When Fr2MnI2Cl4 (I4/mmm) is calculated with HSE06 (remark: doubtful: the cell and its end members may not have kept one structure), the enthalpy of mixing ΔH_mix from the Fm-3m end members Fr2MnCl6 and Fr2MnI6 is -32.30 meV/atom.